Computed values

1. ScInAl6N8 (scandium indium aluminum nitride) in P3m1, trigonal, neutral V_N (site 1 of 8), relative to the pure elements, supercell of 64 atoms: SevenNet-l3i5 (machine-learned potential) formation energy E_f 5.95 eV
2. TiGeN2O in Cc, (010) surface, 6.0 Å film: HSE06 surface energy γ 1.47 J m-2
3. Sr2CaAu intermetallic in Pnma, orthorhombic, (0 1 0) surface, t_film = 20.6 Å: v2-sregTM vacuum work function 2.65 eV
4. rutile SnO2 in P42/mnm, Cr substituting for Sn, 1 in 8: PBEsol total magnetic moment per cell 2 μB, maximum spin magnetic moment on a single atom 1.768 μB
5. Ba3CaRu2O9 (barium calcium ruthenium oxide) in P63/mmc, hexagonal, Mo_Ru, on 1 of 4 sublattice sites: r2SCAN (remark: not the ground state) total magnetic moment per cell 6 μB, maximum spin magnetic moment on a single atom 1.274 μB
6. VSn3Se8 (vanadium tin selenide) in P-3m1, trigonal: r²SCAN+D3(BJ) magnetic moment per atom 0.12 μB/atom
7. HfTiN2 (hafnium titanium nitride) in R-3m, rhombohedral, (11-20) surface, t_film = 9.3 Å: r2SCAN average DOS within approximately ±0.2 eV of the Fermi level 0.426 states/eV per atom
8. HfRhGe (hafnium rhodium germanide) in P31m, trigonal, Zn_Ge (next to 3 Hf and 6 Rh), on 1 of 9 sublattice sites: AM05 (remark: doubtful: it includes the strain energy of another functional's geometry) energy of substitution 0.52 eV